DFT results

CsCuS3 (C2/c) by HSE → calculated least direct gap 2.09 eV, calculated band gap with spin-orbit coupling 1.89 eV
Cs2PdSe8 (I41/acd) by r2SCAN+rVV10 → electrons per atom (filled shells, Cs 5p) 6.0, band centre from the valence band top (filled shells, Cs 5p) -8.20 eV, electrons per atom (filled shells, Pd 4d) 9.1, band centre from the valence band top (filled shells, Pd 4d) -2.33 eV, electrons per atom (filled shells, Se 4p) 4.3, band centre from the valence band top (filled shells, Se 4p) -2.77 eV
ordered SrZr0.2Ti0.8O3 (P4/mmm) by r²SCAN → electrons per atom (filled shells, Zr 4d) 1.8, band centre from the valence band top (filled shells, Zr 4d) -3.36 eV, electrons per atom (filled shells, Ti 3d) 2.0, band centre from the valence band top (filled shells, Ti 3d) -3.30 eV, electrons per atom (filled shells, O 2p) 5.1, band centre from the valence band top (filled shells, O 2p) -2.21 eV
CaMgPtGa (Cmc21) by r²SCAN → mean Bader charge (Ca) 1.36 e, mean Bader charge (Mg) 1.42 e, mean Bader charge (Pt) -2.32 e, mean Bader charge (Ga) -0.46 e
C21H21ClSn (R3) by r2SCAN with spin–orbit coupling → valence spin splitting 3 meV, conduction spin splitting 0.00 meV
AgInGa2Br8 (P-3) by r2SCAN+rVV10 shifted to the HSE06 gap → refractive index at 589 nm (across c) 2.05, refractive index at 589 nm (along c) 2.03
C6H7NO3S (Pca21) by r2SCAN+rVV10 shifted to the HSE06 gap → refractive index at 589 nm (along a) 1.62, refractive index at 589 nm (along b) 1.70, refractive index at 589 nm (along c) 1.81
CaY4Se5 (R-3m) by r²SCAN → absorption of a small sphere in water (400 to 700 nm) 43 μm²/μm³, absorption of a small sphere in water (700 to 1350 nm) 7.9 μm²/μm³